Crystal & Space group & Functional & Result \\
\hline
monoclinic ordered InSe0.75S0.25 & P2/m & rVV10 & Voigt–Reuss–Hill shear modulus 13.18 GPa; aggregate Young's modulus Y (VRH) 34.22 GPa; Voigt-Reuss-Hill Poisson ratio ν_VRH 0.298 \\
orthorhombic SrZnO2 & Pna21 & PBEsol & Voigt–Reuss–Hill shear modulus 18.39 GPa; aggregate Young's modulus Y (VRH) 51.61 GPa; Voigt-Reuss-Hill Poisson ratio ν_VRH 0.403; longitudinal wave speed cL in a polycrystal 4.785 km/s; transverse elastic wave velocity in the polycrystal 1.925 km/s \\
rhombohedral AgAl7 & R-3m & EAM (force field) & Voigt–Reuss–Hill shear modulus 27.18 GPa; aggregate Young's modulus Y (VRH) 73.59 GPa; single-crystal elastic constant C11 123.1 GPa; single-crystal elastic constant C12 66.78 GPa; single-crystal elastic constant C13 63.02 GPa; single-crystal elastic constant C33 123.6 GPa \\
trigonal RbCdSbCl6 & P312 & PET-OMat-S (machine-learned potential) & Voigt–Reuss–Hill shear modulus 4.96 GPa; aggregate Young's modulus Y (VRH) 13.22 GPa; single-crystal elastic constant C11 26.65 GPa; single-crystal elastic constant C12 15.62 GPa; single-crystal elastic constant C13 8.73 GPa; single-crystal elastic constant C33 12.49 GPa \\
tetragonal V2MoPd & P4/mmm & PET-OMAD-S (machine-learned potential) & Voigt–Reuss–Hill shear modulus 72.36 GPa; aggregate Young's modulus Y (VRH) 194.3 GPa; single-crystal elastic constant C11 303.1 GPa; single-crystal elastic constant C12 173.9 GPa; single-crystal elastic constant C13 145.4 GPa; single-crystal elastic constant C33 312.7 GPa \\
tetragonal Cu2NiAsS4 & I-42m & MACE-MPA-0 (machine-learned potential) & Voigt–Reuss–Hill shear modulus 17.64 GPa; aggregate Young's modulus Y (VRH) 48.22 GPa; single-crystal elastic constant C11 77.69 GPa; single-crystal elastic constant C12 53.90 GPa; single-crystal elastic constant C13 51.34 GPa; single-crystal elastic constant C33 76.17 GPa \\
CaPdIn2 & Cmcm & MACE-MPA-0 (machine-learned potential) & Voigt–Reuss–Hill shear modulus 24.08 GPa; aggregate Young's modulus Y (VRH) 62.64 GPa; Voigt-Reuss-Hill Poisson ratio ν_VRH 0.301; longitudinal wave speed cL in a polycrystal 3.552 km/s; transverse elastic wave velocity in the polycrystal 1.896 km/s; Debye characteristic temperature from elastic data 220.8 K \\
monoclinic Ti8V4Pd3Au & Cm & PET-OMAD-S (machine-learned potential) & Voigt–Reuss–Hill shear modulus 74.85 GPa; aggregate Young's modulus Y (VRH) 193.4 GPa; highest phonon frequency at q = 0 for the cell used in the calculation 303.1 cm⁻¹; energy of mixing ΔE_mix (reference states: Ti2VAu and Ti2VPd, both in space group Ama2) 0.635 meV atom⁻¹; Voigt-Reuss-Hill Poisson ratio ν_VRH 0.292; longitudinal wave speed cL in a polycrystal 5.757 km/s \\